ordered InP0.8As0.2 (Imm2), (100) surface, film thickness 6.4 Å by PBEsol => E_vac − E_VBM 5.09 eV
Ga5PAs4 (R3m), (11-20) surface, 6.0 Å film by LDA => E_vac − E_VBM 5.27 eV
ordered Hf0.25Zr0.75Se2 (P-3m1), two-dimensional structure, thickness 1 layer by HSE06@PBE => E_vac − E_VBM 5.95 eV
TlI, sheet by LDA => E_vac − E_VBM 5.28 eV
wurtzite cadmium oxide, (10-10) surface, film thickness 6.2 Å by LDA => E_vac − E_VBM 6.21 eV
ordered Cs0.5Rb0.5I (R-3m), (11-20) surface, film thickness 13.5 Å by PBE+D4 => E_vac − E_VBM 5.14 eV
ordered Si0.5Sn0.5 (P63/mmc), (0001) surface, hydrogen-terminated film, 6.9 Å thick by HSE06@PBE => E_vac − E_VBM 4.97 eV
TiO2 (Pnma), (010) surface, 7.5 Å film by LDA => E_vac − E_VBM 8.03 eV [experimental value: TiO2 (phase not stated): ionisation energy 7.3 eV]
KNaSe (F-43m), (110) surface, film thickness 7.7 Å by PBE+D3(BJ) => E_vac − E_VBM 3.59 eV
Bi2SeTe2, two-dimensional structure by PBE => E_vac − E_VBM 4.69 eV
ordered HgS0.5Te0.5 (R3m), (11-20) surface, film thickness 6.6 Å by LDA => E_vac − E_VBM 5.30 eV
wurtzite indium phosphide, (10-10) surface, film thickness 3.6 Å by PBEsol => E_vac − E_VBM 5.33 eV [experimental value: InP (phase not stated): ionisation energy 5.69 eV (photothreshold)]
PbSnS2 (R-3m), (10-10) surface, film thickness 4.8 Å by LAK => E_vac − E_VBM 4.92 eV
TiS2 (P63/mmc), sheet, 1 layer by HSE06 => E_vac − E_VBM 7.41 eV
ordered Hg0.5Zn0.5S (P3m1), (11-20) surface, film thickness 5.9 Å by PBEsol => E_vac − E_VBM 5.99 eV
Pb3SSe2 (Immm), (001) surface, film thickness 12.8 Å by r2SCAN => E_vac − E_VBM 4.85 eV
alpha-PbO2-type SnO2 (Pbcn), (001) surface, 5.3 Å film by PBEsol => E_vac − E_VBM 7.40 eV [experimental value: SnO2 (P42/mnm): ionisation energy 8.6 eV]
hafnium silicate (F-43m), (110) surface, film thickness 11.7 Å by PBE => E_vac − E_VBM 5.49 eV
antifluorite lithium selenide, (110) surface, film thickness 8.5 Å by HSE06@PBE => E_vac − E_VBM 5.84 eV
HfTiO4 (P21), (100) surface, 14.8 Å film by WC => E_vac − E_VBM 7.32 eV
ordered GaP0.5As0.5 (Pmn21), (100) surface, film thickness 7.9 Å by HSE06@PBE => E_vac − E_VBM 5.55 eV
NaCdSb (Pnma), (010) surface, film thickness 4.7 Å by LDA => E_vac − E_VBM 4.07 eV
beta-silicon nitride, (0001) surface, film thickness 5.8 Å by HSE06@PBE => E_vac − E_VBM 7.08 eV
AgCl, (001) film, about 11 Å thick, with Na for the outermost Ag by r²SCAN+rVV10 => E_vac − E_VBM 4.83 eV